Si5C [P3m1], -1.6% biaxial strain in the (0001) plane / Tersoff (force field) (remark: without LO-TO splitting) / highest phonon wavenumber at q = 0 (without LO–TO splitting) 845 cm⁻¹
Ba2CaPb3S6 [C2/m] / r2SCAN meta-GGA / effective mass of electrons 0.32 m_0
ScGaAlN3 [P3m1], ε_[1-100] = -1%, uniaxial / DFT (PBEsol) / lowest q = 0 optical phonon frequency ν_opt (minus sign if imaginary) 129.8 cm⁻¹ / orientation-averaged phonon thermal conductivity at 300 K 11.03 W m-1 K-1 / in-plane (⊥ c) lattice thermal conductivity at 300 K 12.36 W m-1 K-1 / c-axis lattice thermal conductivity at 300 K 8.367 W m-1 K-1 / directionally averaged lattice thermal conductivity at 300 K without isotope scattering 11.07 W m-1 K-1
Al2BP2As [I-4m2] / DFT (PBEsol) / effective mass of electrons 0.31 m_0
BaPdBi2O6 [R3] / BEEF-vdW / effective mass of electrons 1.81 m_0
Sc2OSeF2 [R-3m] / r2SCAN meta-GGA (remark: without LO-TO splitting) / highest phonon wavenumber at q = 0 (without LO–TO splitting) 620 cm⁻¹
V2CrFe [C2] / DFT (PBEsol) (remark: doubtful: the cell and its end members may not have kept one structure) / enthalpy of mixing ΔH_mix from the Imma end members VCr and VFe -18.92 meV/atom
Cu3AsS4 [I-42m] / DFT-LDA / average DOS within approximately ±0.2 eV of the Fermi level 0.125 states/eV per atom
CoCu2In2 [P3m1], at 4 GPa / HSE12s (remark: doubtful: the cell isn't fully relaxed) / average volume per atom 17.1 Å3/atom
HfZrTiSeS5 [Cm] / rev-vdW-DF2 (remark: doubtful) / effective mass of electrons 0.73 m_0
LiK2AlCl6 [Fm-3m] / DFT-LDA / average volume per atom 21.3 Å3/atom
Cd2MgSTe2 [I-4m2] / DFT (PBEsol) (remark: without LO-TO splitting) / highest phonon wavenumber at q = 0 (without LO–TO splitting) 284 cm⁻¹